DFT results

When monoclinic K2PbCl4 [C2/m] (-0.8% biaxial strain in the (001) plane) is calculated with HSE06, the computed smallest direct gap is 4.553 eV, the energy relative to the unstrained cell is 0.486 meV/atom and the mean in-plane stress, positive in tension is -0.221 GPa.
When orthorhombic FeCoPtAu5 [Pmm2] is calculated with MS-PBEl, the net magnetic moment is 0.67 μB/atom.
We ran PBEsol+DMFT on orthorhombic Ca2Ti2O5 [Pmmm] and found that its computed band gap is 0.00 eV.
We ran r2SCAN on tetragonal K2SeCl2Br4 [I4/m] and found that its computed smallest direct gap is 2.454 eV.
We ran HSE06 on rhombohedral MgCN2 [R-3m] (-1.5% biaxial strain in the (11-20) plane, other dimensions held) and found that its computed smallest direct gap is 5.870 eV, its hole mass (harmonic mean over directions) is 1.110 m_e, its energy relative to the unstrained cell is 5.256 meV/atom and its mean in-plane stress, positive in tension is -5.319 GPa.
We ran PBEsol on tetragonal Ti5WRu4 [P4/mmm] (at 8 GPa) and found that its density of states within about 0.2 eV of the Fermi level is 0.465 states/eV per atom.
We ran PET-OMat-S (machine-learned potential) on Sr3FeRuO8 [R3m] and found that its lowest optical phonon at the zone centre (negative if imaginary) is -139.5 cm⁻¹.
When TiNbC [P3m1] (P3m1 order with 25% unlike pairs) is calculated with HSE06, the computed band gap is 0.00 eV.
When tetragonal La2Pd4GeSb3 [P-4m2] is calculated with LDA (remark: doubtful), the density of states within about 0.2 eV of the Fermi level is 0.387 states/eV per atom.
We ran PBEsol on orthorhombic Ga4Al3Sb3As4 [Imm2] and found that its formation energy is -0.23 eV/atom.
We ran PET-OMAD-S (machine-learned potential) on tetragonal MgCdZnHgS4 [I-4] and found that its volume is 22.8 Å³/atom.
We ran r2SCAN on trigonal SrSbAsO6 [P312] (+4.5% shear strain between [1-100] and [0001]) and found that its mean distance to the nearest neighbour is 1.933 Å, its shortest distance from Sb to its first shell of neighbours is 1.985 Å and its longest distance from Sb to its first shell of neighbours is 1.991 Å.